Simulation summary

C₆H₁₀MnN₈O (space group P-1)
functional: r2SCAN+rVV10
average Bader charge of Mn: 1.56 e
average Bader charge of C: 0.37 e
average Bader charge of O: -1.28 e
average Bader charge of N: -0.53 e
average Bader charge of H: 0.17 e

MgTiZn4 (space group Pmmm)
functional: r2SCAN meta-GGA
Ti 3d PDOS at E_F (states/eV/Ti atom): 0.90
Zn 3d PDOS at E_F (states/eV/Zn atom): 0.008

Zr₄MgSe₈ (space group C2/m)
functional: r2SCAN meta-GGA
mean Bader basin volume V_Bader of Mg: 6.1 Å3
mean Bader basin volume V_Bader of Zr: 13.8 Å3
mean Bader basin volume V_Bader of Se: 32.5 Å3

C15H10BrClO3S (space group P-1)
functional: r2SCAN+rVV10
m_e* at 20° from [110]: 5.3 m₀
m_e* at 29° from [1−11]: 9.3 m₀
electron effective mass at 11° from the c axis: 11 m₀

GaIn₂Pt₂PdZr₃ (space group Amm2)
functional: r2SCAN meta-GGA
indium 5s occupation number per atom: 1.1
centroid of the occupied In 5s PDOS (E_F = 0): -6.58 eV
indium 5p occupation number per atom: 2.4
centroid of the occupied In 5p PDOS (E_F = 0): -3.17 eV
gallium 4s occupation number per atom: 1.1
centroid of the occupied Ga 4s PDOS (E_F = 0): -7.35 eV

PtCsS₂ (space group Cmcm)
functional: r2SCAN+rVV10
cesium 5p occupation number per atom: 6.0
cesium 5p band centre (filled states only, valence band top at zero): -8.17 eV
platinum 5d occupation number per atom: 8.4
platinum 5d band centre (filled states only, valence band top at zero): -3.02 eV
sulfur 3p occupation number per atom: 4.7
sulfur 3p band centre (filled states only, valence band top at zero): -2.68 eV

FeAc₂N₃ (space group Immm)
functional: r2SCAN meta-GGA
iron electric field gradient (V_zz): -3.35 ×10²¹ V/m²
asymmetry parameter of the electric field gradient at Fe: 0.00
actinium electric field gradient (V_zz): -20.1 ×10²¹ V/m²
asymmetry parameter of the electric field gradient at Ac: 0.34

InCoMn₂ (space group Imm2)
functional: r2SCAN meta-GGA
remark: metallic, and in good metals electrons carry most of the heat
carrier thermal conductivity LσT at 300 K calculated with PBEsol: 7.5 W/(m·K)
B/G ratio: 1.65
longitudinal wave velocity: 4.80 km/s
shear wave velocity: 2.78 km/s
average sound velocity: 3.08 km/s
Debye temperature T_D: 371 K
minimum lattice contribution to the thermal conductivity: 0.94 W/(m·K)